Relaxed structures from a DFT study of interstitial F near the interface of amorphous Al2O3 on amorphous InGaZn4O7

They can include metastable forms and reference structures, such as a clean host or a free molecule. Learned potentials proposed many of the starting structures, and made any amorphous part.

A periodic cell (Al52FGa11In11O155Zn44, net moment 1 μB), relaxed in r2SCAN:
274
Lattice="11 0 0 0 11 0 0 0 25.5228" pbc="T T T"
Al 3.632 1.367 0.048
Zn 3.572 4.405 0.053
Zn 0.558 1.334 0.2
O 5.522 3.896 0.185
O 8.57 7.764 0.19
Al 10.692 4.587 0.356
Zn 2.262 6.974 0.377
Zn 10.527 7.909 0.439
Zn 5.096 8.652 0.39
Ga 6.664 0.517 0.521
O 7.024 9.748 0.595
In 7.571 5.829 0.673
O 3.217 8.85 0.803
Zn 8.627 2.326 1.442
O 2.994 5.606 1.449
O 6.015 7.209 1.447
O 3.946 1.885 1.712
O 10.426 1.559 1.837
O 6.881 1.379 2.135
O 7.749 4 2.073
O 10.847 4.478 2.148
O 0.869 7.605 2.087
In 7.745 8.463 2.132
In 5.691 3.197 2.285
Zn 4.465 6.52 2.389
Zn 1.351 5.706 2.58
O 8.705 6.613 2.587
Zn 2.351 8.898 2.631
Zn 10.706 10.897 2.805
Ga 3.034 0.949 3.044
O 9.528 9.364 2.979
O 1.659 10.678 3.03
Zn 0.325 2.781 3.166
O 4.854 4.875 3.338
Zn 10.463 7.662 3.506
In 8.926 4.82 3.65
O 3.781 7.902 3.625
O 6.942 9.579 3.677
Zn 6.312 0.613 3.844
O 2.148 2.429 3.806
O 4.401 10.975 3.794
O 5.471 2.497 4.392
O 1.929 5.461 4.449
Zn 5.237 8.962 4.436
Ga 8.641 10.005 4.63
O 10.174 3.359 4.704
In 3.402 3.845 4.676
O 10.264 0.161 4.8
Zn 5.711 5.757 4.847
O 0.903 8.349 4.823
O 9.928 6.301 5.06
Zn 2.59 7.294 5.072
Zn 0.998 10.296 5.217
O 7.537 5.012 5.277
O 7.656 0.436 5.371
O 6.325 7.387 5.587
Zn 4.294 0.569 5.658
In 0.352 4.82 5.749
O 8.889 8.636 5.849
Zn 9.409 1.589 5.904
Ga 8.098 6.846 5.932
O 2.442 0.253 6.121
O 4.639 4.645 6.106
In 6.438 3.237 6.184
O 4.996 9.766 6.197
O 1.82 3.591 6.628
In 10.741 7.924 6.583
O 3.253 7.718 6.83
Zn 6.6 10.795 6.896
O 5.388 1.461 7.027
Zn 1.511 1.653 6.956
O 8.186 2.482 7.155
Zn 5.332 8.158 7.253
Zn 2.856 9.624 7.346
O 0.545 6.149 7.443
O 0.784 9.506 7.366
O 10.692 1.51 7.541
O 8.691 6.828 7.748
Zn 4.673 5.112 7.984
O 6.242 4.031 8.231
Zn 2.33 6.777 8.206
O 6.657 9.568 8.386
Ga 1.969 3.818 8.497
O 5.574 6.752 8.543
Zn 0.006 10.835 8.517
Zn 4.242 1.182 8.566
Zn 9.702 2.86 8.557
O 2.532 2.073 8.769
Zn 6.99 2.339 8.807
Zn 7.285 5.584 8.89
O 3.823 10.295 8.915
Zn 10.233 5.703 8.97
O 3.096 5.113 9.093
In 8.242 8.461 9.108
O 0.402 3.969 9.428
O 8.79 4.441 9.406
O 9.455 10.089 9.541
O 5.686 1.364 9.925
O 2.338 7.656 9.858
O 8.569 1.997 10.073
Zn 5.627 10.203 10.07
O 1.083 10.911 10.133
O 10.422 7.117 10.278
O 7.488 7.028 10.409
Zn 5.474 7.261 10.411
In 2.769 9.555 10.639
Ga 8.521 0.293 10.729
In 2.087 1.646 10.831
Ga 1.076 7.187 11.083
Ga 8.421 3.639 11.164
Zn 3.467 5.06 11.198
O 4.702 8.822 11.246
Zn 10.707 9.763 11.179
O 3.629 3.138 11.287
O 7.182 10.224 11.252
Ga 5.359 2.448 11.398
O 6.594 3.866 11.398
Zn 0.391 4.349 11.407
Zn 8.925 6.939 11.734
O 3.236 0.227 11.809
O 9.612 4.923 11.9
O 4.908 6.112 11.946
O 1.145 8.772 12.003
O 9.779 0.214 12.076
O 0.707 2.563 12.106
O 1.697 5.708 12.07
O 9.351 8.65 12.603
O 8.555 2.534 12.825
Zn 6.457 5.312 12.78
Ga 10.219 1.731 12.906
O 5.428 1.513 13.004
Zn 4.638 7.807 13.003
Zn 7.681 9.591 13.022
Al 3.965 0.505 13.341
O 7.987 6.323 13.546
Zn 10.947 8.738 13.673
Zn 9.819 5.479 13.798
O 2.895 7.508 13.87
Al 1.848 5.995 14.041
Zn 1.579 2.756 14.101
O 6.25 8.329 14.084
F 3.12 4.571 14.191
O 3.123 1.723 14.251
Zn 4.753 2.849 14.29
O 0.607 4.491 14.275
O 4.153 10.011 14.319
O 6.34 4.105 14.419
O 0.199 6.921 14.353
O 10.981 1.568 14.535
Ga 7.91 3.063 14.486
O 7.208 10.578 14.644
O 1.211 9.834 14.711
Al 7.541 7.378 14.942
Al 2.769 8.956 14.881
O 9.274 4.109 14.988
Al 5.72 9.782 15.245
Al 0.34 0.166 15.527
O 8.912 8.015 15.848
O 7.849 1.893 15.914
Al 8.09 0.177 16.005
Al 10.786 3.942 15.958
O 1.958 6.01 15.986
O 9.738 10.535 15.979
Al 5.997 4.853 16.111
O 4.431 5.702 16.074
O 4.647 3.242 16.206
O 1.617 3.319 16.218
Al 3.094 4.441 16.233
O 6.869 6.425 16.234
Al 0.369 6.78 16.157
O 3.135 8.487 16.536
O 5.347 0.206 16.558
O 6.168 8.881 16.713
O 10.292 5.585 16.785
O 1.005 0.608 17.005
O 0.375 8.318 17.038
Al 9.744 9.045 16.952
O 7.449 4.216 17.064
Al 4.921 1.792 17.2
O 10.017 3.017 17.253
Al 3.543 6.548 17.416
Al 1.676 2.077 17.506
Al 8.081 2.613 17.575
Al 8.681 5.404 17.581
O 7.731 10.906 17.749
Al 6.466 7.476 17.805
Al 1.953 8.745 17.826
O 3.334 1.594 17.972
O 3.139 4.767 17.991
Al 6.059 10.221 17.973
O 6.252 2.357 18.272
O 5.047 6.615 18.468
O 7.828 6.614 18.585
O 2.429 7.261 18.61
O 9.551 9.446 18.684
O 2.222 10.1 18.866
O 8.919 1.874 19.022
O 1.19 2.962 18.952
Al 10.306 3.113 19.082
O 6.069 8.843 19.133
Al 8.96 0.122 19.229
O 9.191 4.562 19.151
O 5.09 0.146 19.319
Al 3.331 0.403 19.28
Al 2.557 4.205 19.534
Al 5.788 3.124 19.769
O 3.99 3.116 20.145
O 6.478 4.721 20.091
O 1.161 5.326 20.075
Al 5.214 5.958 20.098
Al 10.039 8.512 20.082
Al 8.206 5.64 20.174
O 0.764 8.431 20.186
O 10.711 0.26 20.305
Al 2.044 6.994 20.334
O 9.382 6.996 20.493
Al 1.206 10.168 20.46
Al 5.084 8.659 20.591
O 7.794 10.853 20.576
O 3.592 5.595 20.652
Al 6.127 0.349 20.83
O 2.48 0.444 20.836
O 10.575 3.047 20.938
O 3.347 8.352 20.989
O 5.947 2.066 21.18
O 5.879 7.17 21.223
Al 0.582 4.398 21.429
Al 10.766 1.455 21.68
O 9.535 9.199 21.662
O 5.333 10.012 21.674
Al 4.302 2.631 21.88
O 2.195 3.791 22.053
O 8.377 5.571 22.051
O 1.853 6.661 22.152
Al 9.047 7.317 22.21
Al 8.434 10.512 22.247
O 0.985 10.073 22.403
O 9.26 1.159 22.549
Al 3.299 5.351 22.523
Al 2.374 0.334 22.622
O 3.991 1.161 22.815
O 4.731 4.094 22.835
Al 2.995 8.086 22.762
O 1.086 1.632 22.957
O 10.797 4.828 22.977
O 7.652 7.95 23.033
O 6.873 0.322 23.055
Al 5.992 7.23 23.107
O 4.227 6.84 23.184
O 10.452 7.508 23.303
O 7.564 3.393 23.417
Al 8.966 4.597 23.356
Al 10.64 9.323 23.4
Al 5.103 10.584 23.404
O 3.29 9.854 23.51
Al 7.922 1.676 23.578
Al 0.837 6.371 23.671
Al 1.653 3.28 23.78
O 8.995 9.962 23.917
Al 6.052 4.228 24.022
O 2.291 5.107 24.104
O 5.773 8.879 24.115
O 6.545 5.89 24.236
O 1.955 7.879 24.243
Al 7.72 8.91 24.57
O 3.032 2.754 24.765
Al 2.139 9.579 25.027
O 5.063 0.424 25.113
O 0.406 3.169 25.12
O 9.082 4.744 25.142
O 0.315 9.55 25.118
O 8.041 1.498 25.304
O 0.355 6.152 25.44
O 2.19 0.335 25.505

A periodic cell (Al52FGa11In11O155Zn44, charge +1), relaxed in r2SCAN:
274
Lattice="11 0 0 0 11 0 0 0 25.5228" pbc="T T T"
O 2.195 0.329 0.011
Al 3.635 1.363 0.055
Zn 3.576 4.397 0.054
Zn 0.561 1.333 0.19
O 5.522 3.891 0.187
O 8.576 7.768 0.198
Zn 2.288 6.953 0.35
Al 10.695 4.589 0.358
Zn 10.538 7.909 0.431
Zn 5.103 8.655 0.39
Ga 6.67 0.52 0.516
O 7.028 9.75 0.6
In 7.575 5.837 0.669
O 3.222 8.839 0.803
Zn 8.632 2.333 1.432
O 3 5.603 1.455
O 6.024 7.216 1.461
O 3.952 1.882 1.721
O 10.431 1.562 1.837
O 6.889 1.38 2.132
O 7.753 4.008 2.07
O 0.868 7.609 2.094
In 7.752 8.472 2.135
O 10.847 4.482 2.155
In 5.699 3.198 2.278
Zn 4.471 6.516 2.387
Zn 1.353 5.715 2.574
O 8.714 6.628 2.608
Zn 2.356 8.887 2.618
Zn 10.704 10.901 2.792
Ga 3.038 0.947 3.044
O 9.534 9.37 2.996
O 1.662 10.669 3.053
Zn 0.325 2.783 3.167
O 4.856 4.869 3.345
Zn 10.463 7.655 3.501
In 8.928 4.822 3.646
O 3.79 7.9 3.631
O 6.953 9.598 3.691
Zn 6.321 0.613 3.838
O 2.146 2.42 3.818
O 4.402 10.973 3.809
O 5.494 2.482 4.388
Zn 5.246 8.958 4.426
O 1.929 5.47 4.454
Ga 8.659 10.006 4.641
O 10.17 3.358 4.713
In 3.394 3.853 4.665
O 10.277 0.168 4.807
Zn 5.711 5.758 4.849
O 0.913 8.353 4.833
O 9.925 6.311 5.075
Zn 2.6 7.301 5.077
Zn 1.032 10.306 5.161
O 7.536 5.012 5.278
O 7.679 0.447 5.386
O 6.324 7.386 5.6
Zn 4.295 0.564 5.666
In 0.349 4.825 5.749
Zn 9.41 1.585 5.908
Ga 8.101 6.843 5.934
O 8.883 8.647 5.879
O 2.445 0.241 6.137
O 4.64 4.629 6.103
In 6.44 3.235 6.167
O 5.024 9.765 6.192
O 1.811 3.588 6.629
In 10.747 7.933 6.577
O 3.273 7.733 6.844
Zn 1.502 1.652 6.942
Zn 6.613 10.793 6.898
O 5.395 1.454 7.033
O 8.183 2.481 7.161
Zn 5.328 8.167 7.259
O 0.549 6.157 7.446
O 0.785 9.489 7.409
Zn 2.816 9.624 7.375
O 10.682 1.509 7.538
O 8.676 6.813 7.756
Zn 4.669 5.096 7.977
O 6.252 4.031 8.222
Zn 2.33 6.775 8.206
O 6.635 9.539 8.383
Ga 1.964 3.814 8.495
O 5.57 6.74 8.531
Zn 10.993 10.836 8.519
Zn 4.236 1.184 8.566
Zn 9.714 2.863 8.572
O 2.522 2.064 8.766
Zn 6.988 2.336 8.802
Zn 7.288 5.582 8.885
O 3.823 10.292 8.924
Zn 10.232 5.706 8.965
O 3.096 5.108 9.085
In 8.25 8.451 9.104
O 0.396 3.969 9.427
O 8.788 4.442 9.406
O 9.437 10.094 9.541
O 5.686 1.365 9.921
O 2.336 7.652 9.862
O 8.561 1.998 10.071
Zn 5.614 10.196 10.069
O 1.067 10.908 10.14
O 10.405 7.126 10.275
O 7.477 7.024 10.403
Zn 5.465 7.25 10.404
In 2.757 9.548 10.649
Ga 8.503 0.297 10.729
In 2.084 1.645 10.831
Ga 1.062 7.186 11.078
Ga 8.414 3.639 11.167
Zn 3.455 5.061 11.197
O 4.7 8.814 11.239
Zn 10.695 9.769 11.184
O 7.166 10.219 11.246
O 3.623 3.139 11.278
Ga 5.351 2.453 11.395
O 6.587 3.869 11.393
Zn 0.385 4.345 11.415
Zn 8.912 6.931 11.732
O 3.237 0.224 11.804
O 9.603 4.926 11.894
O 4.903 6.113 11.939
O 1.128 8.772 12
O 9.753 0.208 12.082
O 0.696 2.554 12.096
O 1.69 5.708 12.059
O 9.342 8.651 12.598
O 8.551 2.535 12.823
Zn 6.45 5.31 12.78
Ga 10.213 1.728 12.906
O 5.418 1.518 13.004
Zn 4.636 7.802 13.009
Zn 7.668 9.595 13.022
Al 3.96 0.5 13.34
O 7.983 6.33 13.536
Zn 10.941 8.734 13.683
Zn 9.82 5.475 13.796
O 2.889 7.508 13.86
Al 1.844 5.988 14.036
Zn 1.577 2.765 14.101
O 6.248 8.333 14.078
O 3.123 1.731 14.243
F 3.129 4.572 14.182
Zn 4.756 2.846 14.296
O 0.608 4.488 14.256
O 4.148 10.01 14.318
O 6.336 4.104 14.415
O 0.197 6.921 14.351
O 10.985 1.566 14.529
Ga 7.91 3.063 14.491
O 7.202 10.583 14.64
O 1.212 9.836 14.71
Al 7.536 7.383 14.94
Al 2.766 8.951 14.883
O 9.271 4.11 14.989
Al 5.715 9.788 15.25
Al 0.335 0.165 15.524
O 8.914 8.016 15.837
O 7.847 1.891 15.915
Al 10.79 3.944 15.946
Al 8.087 0.175 16.005
O 1.956 6.003 15.976
O 9.735 10.53 15.971
Al 5.997 4.855 16.114
O 4.432 5.707 16.069
O 4.646 3.242 16.203
O 1.621 3.32 16.212
Al 3.092 4.447 16.228
O 6.868 6.426 16.229
Al 0.371 6.778 16.156
O 3.133 8.479 16.536
O 5.346 0.205 16.555
O 6.175 8.881 16.71
O 10.295 5.581 16.78
O 0.981 0.625 17.009
O 0.375 8.316 17.035
Al 9.743 9.043 16.952
O 7.449 4.218 17.061
Al 4.921 1.791 17.204
O 10.022 3.016 17.246
Al 3.552 6.55 17.419
Al 1.677 2.087 17.509
Al 8.072 2.611 17.577
Al 8.684 5.403 17.581
O 7.732 10.907 17.748
Al 6.469 7.479 17.809
Al 1.951 8.738 17.832
O 3.331 1.591 17.965
O 3.139 4.767 17.986
Al 6.06 10.222 17.976
O 6.252 2.361 18.272
O 5.055 6.606 18.466
O 7.836 6.617 18.58
O 2.434 7.256 18.611
O 9.55 9.443 18.682
O 2.216 10.107 18.853
O 8.927 1.873 19.012
O 1.191 2.969 18.952
Al 10.31 3.116 19.086
O 9.191 4.559 19.145
O 6.062 8.84 19.131
Al 8.966 0.12 19.231
O 5.092 0.149 19.316
Al 3.332 0.403 19.279
Al 2.561 4.21 19.538
Al 5.79 3.127 19.771
O 3.991 3.117 20.142
O 6.483 4.723 20.09
O 1.163 5.327 20.075
Al 5.219 5.959 20.103
Al 10.038 8.508 20.081
Al 8.21 5.637 20.175
O 0.766 8.432 20.175
O 10.709 0.262 20.301
Al 2.045 6.994 20.336
O 9.387 6.991 20.493
Al 1.203 10.17 20.456
Al 5.083 8.66 20.594
O 7.794 10.855 20.574
O 3.595 5.596 20.651
O 2.479 0.442 20.831
Al 6.128 0.352 20.833
O 10.577 3.048 20.938
O 3.345 8.354 20.987
O 5.948 2.069 21.181
O 5.881 7.173 21.224
Al 0.585 4.399 21.431
Al 10.768 1.456 21.681
O 9.534 9.197 21.659
O 5.332 10.015 21.674
Al 4.301 2.633 21.88
O 2.198 3.792 22.056
O 8.379 5.569 22.052
O 1.853 6.661 22.152
Al 9.048 7.316 22.21
Al 8.435 10.513 22.245
O 0.985 10.072 22.396
O 9.261 1.159 22.547
Al 3.302 5.354 22.525
Al 2.376 0.333 22.618
O 3.99 1.162 22.813
O 4.732 4.097 22.837
Al 2.993 8.09 22.761
O 1.088 1.63 22.961
O 10.801 4.83 22.98
O 7.654 7.946 23.039
O 6.874 0.324 23.052
Al 5.993 7.233 23.11
O 4.226 6.845 23.184
O 10.452 7.51 23.306
O 7.566 3.395 23.42
Al 8.97 4.597 23.358
Al 10.642 9.325 23.398
Al 5.104 10.588 23.404
O 3.288 9.858 23.514
Al 7.924 1.678 23.574
Al 0.834 6.372 23.669
Al 1.655 3.279 23.783
O 8.996 9.963 23.915
Al 6.054 4.228 24.023
O 2.297 5.109 24.109
O 5.777 8.883 24.117
O 6.54 5.893 24.244
O 1.953 7.882 24.241
Al 7.724 8.911 24.571
O 3.029 2.748 24.772
Al 2.142 9.579 25.031
O 5.066 0.425 25.115
O 0.406 3.17 25.122
O 9.086 4.75 25.144
O 0.317 9.556 25.118
O 8.047 1.499 25.302
O 0.364 6.152 25.444

A periodic cell (Al52FGa11In11O155Zn44, charge +1), relaxed in r2SCAN:
274
Lattice="11 0 0 0 11 0 0 0 25.5228" pbc="T T T"
Al 3.674 1.353 0.063
Zn 3.62 4.405 0.081
Zn 0.597 1.315 0.241
O 5.57 3.909 0.186
O 8.592 7.736 0.195
Al 10.729 4.565 0.363
Zn 2.276 6.99 0.409
Zn 5.121 8.651 0.412
Ga 6.693 0.506 0.548
Zn 10.545 7.892 0.454
O 7.049 9.735 0.617
In 7.589 5.802 0.683
O 3.243 8.849 0.813
O 6.039 7.193 1.445
Zn 8.649 2.326 1.47
O 3.014 5.603 1.452
O 3.971 1.888 1.72
O 10.444 1.552 1.845
O 7.76 3.992 2.086
O 10.868 4.464 2.15
O 0.891 7.6 2.073
O 6.9 1.378 2.155
In 7.755 8.439 2.153
In 5.706 3.191 2.3
Zn 4.485 6.519 2.39
Zn 1.363 5.694 2.572
O 8.73 6.598 2.581
Zn 2.362 8.907 2.642
Zn 10.709 10.886 2.811
Ga 3.048 0.952 3.048
O 9.536 9.352 2.984
O 1.667 10.688 3.018
Zn 0.336 2.775 3.176
O 4.872 4.873 3.335
Zn 10.479 7.656 3.49
O 3.798 7.904 3.611
In 8.926 4.818 3.66
O 6.953 9.569 3.687
Zn 6.324 0.599 3.848
O 2.158 2.432 3.802
O 4.414 10.966 3.78
O 5.443 2.493 4.41
O 1.935 5.466 4.436
Zn 5.23 8.98 4.442
Ga 8.65 10.005 4.638
O 10.174 3.364 4.703
In 3.411 3.851 4.665
O 10.267 0.165 4.796
Zn 5.709 5.776 4.846
O 0.925 8.37 4.784
Zn 2.601 7.291 5.045
O 9.932 6.317 5.054
Zn 1.017 10.323 5.205
O 7.534 5.023 5.277
O 7.659 0.438 5.369
Zn 4.316 0.616 5.635
O 6.332 7.405 5.576
In 0.352 4.837 5.732
Zn 9.396 1.613 5.882
Ga 8.099 6.855 5.928
O 8.9 8.645 5.873
O 2.459 0.303 6.097
O 4.627 4.671 6.098
In 6.423 3.262 6.19
O 4.965 9.787 6.202
In 10.776 7.955 6.54
O 1.821 3.624 6.615
O 3.248 7.73 6.794
Zn 1.508 1.685 6.93
Zn 6.595 10.8 6.888
O 5.399 1.475 7.038
O 8.168 2.499 7.147
Zn 5.346 8.155 7.235
O 0.807 9.543 7.325
Zn 2.914 9.653 7.289
O 0.528 6.173 7.428
O 10.685 1.565 7.507
O 8.63 6.804 7.749
Zn 4.63 5.118 7.978
O 6.194 4.036 8.238
Zn 2.335 6.803 8.163
O 6.672 9.557 8.355
Zn 10.988 10.876 8.432
Zn 4.209 1.231 8.543
Zn 9.644 2.88 8.531
Ga 1.931 3.852 8.476
O 5.5 6.761 8.55
O 2.51 2.122 8.767
Zn 6.944 2.34 8.791
Zn 7.224 5.607 8.88
Zn 10.136 5.721 8.87
O 3.819 10.337 8.903
O 3.045 5.147 9.106
In 8.264 8.473 9.1
O 0.348 3.996 9.385
O 8.733 4.457 9.414
O 9.449 10.146 9.507
O 2.273 7.738 9.788
O 5.635 1.386 9.921
Zn 5.62 10.228 9.991
O 1.091 10.991 10.048
O 8.529 2.023 10.069
O 10.289 7.175 10.165
O 7.422 7.07 10.399
Zn 5.431 7.299 10.399
In 2.756 9.614 10.606
Ga 8.513 0.328 10.734
In 2.048 1.704 10.831
Ga 0.945 7.276 10.915
Zn 10.743 9.899 11.054
Ga 8.358 3.659 11.15
Zn 3.44 5.072 11.156
O 4.668 8.875 11.232
O 7.158 10.257 11.188
O 3.582 3.158 11.293
Zn 0.304 4.389 11.307
Ga 5.307 2.447 11.401
O 6.536 3.869 11.431
Zn 8.845 6.987 11.703
O 3.053 0.234 11.906
O 9.557 4.977 11.883
O 1.047 8.804 11.928
O 9.823 0.279 12.05
O 1.549 5.817 11.999
O 4.827 6.141 11.952
O 0.735 2.698 12.179
O 9.227 8.669 12.601
O 8.533 2.542 12.814
Zn 6.336 5.286 12.811
Ga 10.231 1.804 12.912
Zn 7.54 9.562 12.932
O 5.349 1.457 12.965
Zn 4.587 7.864 12.954
Al 3.909 0.452 13.383
Zn 10.842 8.972 13.549
O 7.869 6.323 13.576
Zn 9.652 5.542 13.741
Al 1.616 6.349 13.755
O 2.806 7.62 13.763
Zn 1.719 2.634 14.123
O 6.182 8.324 14.066
F 3.385 4.11 14.213
O 10.996 7.064 14.279
Zn 4.846 2.703 14.37
O 4.107 9.945 14.351
O 3.18 1.518 14.525
O 0.066 1.574 14.496
Ga 8.006 3.131 14.507
O 6.397 4.076 14.464
O 0.892 4.724 14.526
O 7.083 10.59 14.525
O 1.175 9.85 14.687
O 9.573 3.984 14.801
Al 7.409 7.366 14.942
Al 2.693 8.961 14.893
Al 5.666 9.753 15.234
O 1.833 5.567 15.386
Al 0.327 0.176 15.514
O 9.698 10.529 15.732
Al 8.061 0.186 15.787
O 7.918 1.896 15.904
O 8.848 8.021 15.921
Al 10.861 4.018 16.038
Al 10.47 7.224 15.981
Al 3.146 4.32 16.123
Al 5.964 4.809 16.129
O 4.346 5.702 16.05
O 1.606 3.229 16.246
O 6.79 6.394 16.229
O 4.749 3.232 16.317
O 2.895 8.267 16.49
O 5.424 0.175 16.56
O 10.227 5.672 16.716
O 5.967 8.752 16.685
O 0.828 0.599 17.073
O 7.475 4.192 17.061
O 0.108 8.45 17.068
Al 9.419 9.371 17.093
Al 4.967 1.728 17.245
O 9.966 3.208 17.319
O 7.848 10.468 17.412
Al 1.683 1.992 17.52
Al 3.582 6.51 17.491
Al 8.124 2.59 17.565
Al 8.754 5.269 17.685
Al 6.467 7.385 17.804
Al 1.754 8.628 17.823
O 3.004 4.785 17.881
Al 6.116 10.1 17.912
O 3.346 1.486 17.954
O 6.348 2.26 18.305
O 5.067 6.522 18.503
O 7.857 6.541 18.566
O 2.397 7.206 18.623
O 2.192 10.011 18.82
O 9.013 1.778 18.946
O 9.615 9.57 18.855
O 1.208 2.913 18.953
Al 10.35 3.1 19.137
O 6.155 8.762 19.123
Al 3.364 0.258 19.233
O 5.144 0.046 19.263
O 9.212 4.525 19.281
Al 9.239 0.172 19.548
Al 2.549 4.184 19.472
Al 5.83 3.094 19.764
O 4.024 3.141 20.075
O 6.511 4.686 20.116
O 1.173 5.273 20.089
Al 10.069 8.494 20.143
Al 8.198 5.638 20.231
Al 5.237 5.908 20.154
O 0.789 8.379 20.206
O 10.84 0.296 20.422
Al 2.081 6.943 20.356
O 9.33 7.024 20.517
Al 1.291 10.097 20.5
O 3.594 5.586 20.642
Al 5.148 8.625 20.593
O 7.854 10.892 20.627
O 2.586 0.343 20.822
Al 6.155 0.324 20.791
O 10.621 3.006 20.981
O 3.395 8.335 20.981
O 5.932 2.024 21.156
O 5.929 7.132 21.232
Al 0.639 4.357 21.466
O 9.597 9.232 21.702
O 5.408 9.988 21.668
Al 10.839 1.46 21.803
Al 4.28 2.633 21.851
O 2.264 3.736 22.065
O 8.411 5.562 22.091
O 1.887 6.634 22.16
Al 9.066 7.294 22.255
Al 8.443 10.485 22.329
O 1.065 10.02 22.419
Al 3.338 5.335 22.538
Al 2.453 0.292 22.626
O 9.306 1.14 22.605
O 4.036 1.153 22.804
O 4.776 4.092 22.799
Al 3.034 8.076 22.769
O 1.177 1.596 22.994
O 10.837 4.803 22.99
O 7.676 7.982 23.027
O 6.915 0.304 23.104
Al 6.027 7.226 23.13
O 4.264 6.827 23.174
O 10.491 7.489 23.305
O 7.594 3.375 23.414
Al 9.005 4.57 23.38
Al 10.684 9.305 23.421
Al 5.156 10.574 23.415
O 3.354 9.836 23.515
Al 7.953 1.667 23.619
Al 0.879 6.354 23.689
Al 1.728 3.26 23.819
Al 6.082 4.219 24.012
O 9.038 9.939 23.969
O 2.33 5.085 24.104
O 5.804 8.862 24.135
O 6.588 5.881 24.226
O 1.998 7.863 24.246
Al 7.747 8.896 24.606
O 3.117 2.752 24.773
Al 2.179 9.57 25.034
O 5.099 0.409 25.125
O 0.464 3.148 25.132
O 0.358 9.53 25.129
O 9.115 4.71 25.157
O 8.069 1.493 25.338
O 0.386 6.133 25.442
O 2.229 0.329 25.499
